First-principles data

Calculations on Al2SSe2 [Cc] (under uniaxial strain of -0.5% in the [001] direction) with hybrid DFT (HSE06) yield a lattice parameter a of 11.67 Å, a b-axis lattice constant of 6.653 Å, a lattice constant c of 7.314 Å, a density ρ of 3.327 g/cm³, an average distance from each atom to its closest neighbor of 2.277 Å and a minimum distance from Al to its nearest neighbors of 2.181 Å. Calculations on Hf2ZrNbS8 [P3m1] (-0.8% uniaxial strain along [1-100]) with r2SCAN+D3(BJ) yield a lattice parameter a of 3.553 Å, a lattice constant c of 23.43 Å, a density ρ of 5.144 g/cm³, an average distance from each atom to its closest neighbor of 2.519 Å, a minimum distance from Zr to its nearest neighbors of 2.536 Å and a distance from Zr to its farthest first-shell neighbor of 2.542 Å. With DFT (r2SCAN), we obtain for La2GaAl2Sn [P-6m2] (P-6m2 order with 25% unlike pairs) a lattice parameter a of 4.462 Å, a lattice constant c of 8.954 Å, a density ρ of 5.595 g/cm³ and an average distance from each atom to its closest neighbor of 2.840 Å. With r2SCAN+D3(BJ), we obtain for ordered TiCl1.5Br1.5 [Amm2] ((010) plane strained biaxially by +1.5%) a lattice parameter a of 5.898 Å, a b-axis lattice constant of 11.00 Å, a lattice constant c of 6.534 Å, a density ρ of 3.460 g/cm³, an average distance from each atom to its closest neighbor of 2.462 Å and a minimum distance from Br to its nearest neighbors of 2.516 Å.